DFT results

| formula | symmetry | theory | remark | ΔHf [eV/atom] |
|---|---|---|---|---|
| BaO₂Sc₂ | I4/mmm | MACE-MPA-0 (machine-learned potential) | - | -2.32 |
| ordered Sn₀.₅Si₂Ge₀.₅C₂ | Cm | r2SCAN meta-GGA | - | 0.15 |
| S₄TaTl₃ | I4̄3m | DFT-LDA | - | -0.77 |
| Sr2AlVO6 | Fm-3m | DFT (PBEsol) | - | -2.96 |
| ordered WS₁.₅Te₀.₂₅Se₀.₂₅ | Cm | rVV10 | - | -0.71 |
| Cu₄MgPt | F4̄3m | HSE06 hybrid DFT | doubtful: it includes the strain energy of another functional's geometry | -0.22 |
| CaMgO₆SrTe | Cm | optPBE-vdW | - | -2.53 |
| In2GaAsSb2 | Cm | PET-OMat-S (machine-learned potential) | - | 0.02 |
| ordered Mg₀.₄Cd₀.₄Hg₀.₂Se | Imm2 | PBEsol+D3 | - | -0.73 |
| Si2GeP4 | Imma | MACE-MPA-0 (machine-learned potential) | - | 0.09 |
| Nb₆PtW | I4/mmm | optB88-vdW | doubtful: it includes the strain energy of another functional's geometry | -0.17 |
| ordered Ta₀.₅Nb₀.₅W₄Mo | Cm | optB86b-vdW | doubtful: it includes the strain energy of another functional's geometry | -0.06 |
| ScAuS2 | R-3m | AM05 | - | -1.13 |
| AgCu₃LuMg | R3m | DFT (PBEsol) | - | -0.21 |
| Pt₂ScY | Amm2 | HSE06 hybrid DFT | doubtful: it includes the strain energy of another functional's geometry | -1.34 |
| Ni₆SbSn | P6̄m2 | SevenNet-l3i5 (machine-learned potential) | - | -0.19 |